DFT results

GeSi3 (#187) by DFT (r2SCAN) → magnetic moment 0.00 μB per atom
TiMoPt2 (#47) by DFT (r2SCAN) → formation energy per atom -0.65 eV per atom
La2Fe5Ir12 (#166) by DFT (r2SCAN) (remark: the magnetic order is undecided) → max. atomic moment 3.22 Bohr magnetons, μ_0M_s 0.20 T, magnitude of the spin polarization at the Fermi level 0.00 %, energy of the lowest non-ferromagnetic order relative to the ferromagnetic state -30 meV per magnetic atom
Co3Pt4Sb (I4/mmm) by DFT (r2SCAN) → average volume per atom 14.6 Å³ per atom
AgSbO2(OH)2 (#14) by r²SCAN+rVV10 → calculated band-gap energy 1.26 eV
InGe3N3 (#11) by DFT (r2SCAN) → calculated band-gap energy 0.00 eV
V3Mn3C4 (#12), (201) surface plane by DFT (r2SCAN) → electron work function 4.29 eV
Sr2Lu2O5 (#11) by DFT (r2SCAN) → calculated density 7.48 g/cm3, cohesive energy of the solid 6.38 eV per atom
Li2CaC4 (#62) by DFT (r2SCAN) → incompressibility 51 GPa
EuYBiAuO6 (#2) by DFT (r2SCAN) → incompressibility 122 GPa
RhSbTeO6 (#2) by r²SCAN+rVV10 → calculated density 6.89 g/cm3, E_compound − E_competing phases 33 meV/atom, cohesive energy of the solid 4.39 eV per atom
WFe2CoP2 (Pmn21) by DFT (r2SCAN) → magnetic moment 0.80 μB per atom
ferric titanate (Fe2TiO5) (#12) by r²SCAN+U → formation energy per atom -2.22 eV per atom [observed: Fe2TiO5 (pseudobrookite, Cmcm): formation enthalpy -1753.5 kJ/mol (298 K)]
CrNb3Se8 (#160) by r²SCAN+rVV10 → average volume per atom 22.0 Å³ per atom
HfMoO5 (P21/c) by r²SCAN+rVV10 → magnetic moment 0.00 μB per atom
Ca4Y4Mn2Fe3Zr3O24 (#9) by DFT (r2SCAN) → max. atomic moment 3.85 Bohr magnetons, μ_0M_s 0.00 T, energy of the lowest non-ferromagnetic order relative to the ferromagnetic state -83 meV per magnetic atom
Zr3Mo4Se14 (#149), start: HSE06 by GW (G0W0 from HSE06) → calculated band-gap energy 0.83 eV
cubic CsFeO2 by hybrid DFT (HSE06) → magnetic moment 0.00 μB per atom
WNiB (#62) by DFT (r2SCAN) → modulus of rigidity 176.8 GPa, modulus of elasticity 451 GPa
Ni2Pd11Sn3 (#123) by DFT (PBEsol) → incompressibility 182 GPa
AuCAs (#63) by r²SCAN+rVV10 → calculated density 9.57 g/cm3, E_compound − E_competing phases 231 meV/atom, cohesive energy of the solid 4.64 eV per atom, N(E_F) 0.26 per eV per atom
FeNiSbAs (P21/m) by DFT (r2SCAN) → average volume per atom 16.0 Å³ per atom
Zr2OSe3 (#129) by r²SCAN+rVV10 → average volume per atom 18.8 Å³ per atom
Cu2IrO4 (#10) by DFT (r2SCAN) → calculated density 7.20 g/cm3, E_compound − E_competing phases 217 meV/atom, cohesive energy of the solid 4.38 eV per atom, N(E_F) 0.32 per eV per atom
HfNb2O7 (P21/c) by r²SCAN+rVV10 → formation energy per atom -3.20 eV per atom
CaBi2SiO6 (#132) by DFT (r2SCAN) → calculated density 6.20 g/cm3, E_compound − E_competing phases 154 meV/atom, cohesive energy of the solid 4.97 eV per atom
Ba2SrSeO6 (#225), (331) surface plane by DFT (r2SCAN) → surface formation energy 1.00 J/m²
SnS3 (#2) by r²SCAN+rVV10 → calculated density 3.58 g/cm3, E_compound − E_competing phases 12 meV/atom, cohesive energy of the solid 3.55 eV per atom
Sr2ReO4 (#87) by hybrid DFT (HSE06) → formation energy per atom -2.35 eV per atom
Ta12CrAl5C6 (#189) by DFT (PBEsol) → formation energy per atom -0.51 eV per atom
Ti2GeWN6 (P21/c) by DFT (r2SCAN) → average volume per atom 11.7 Å³ per atom
Al4O5 (P-3) by DFT (r2SCAN) → formation energy per atom -2.98 eV per atom